First-principles data

r²SCAN+rVV10 gives the (1 1 1) surface of Ca₂S₄Sn (space group No. 55) a surface energy of 0.64 J/m2.

DFT-r2SCAN gives Al₈MgTi₇ (space group No. 139) a bulk modulus of 110 GPa.

DFT-r2SCAN predicts that Al₂Cu₃Sc (space group No. 65) has a bulk modulus of 121 GPa.

DFT-r2SCAN gives CsInSe (space group No. 63) a shear modulus of 7 GPa and a Young's modulus of 19 GPa.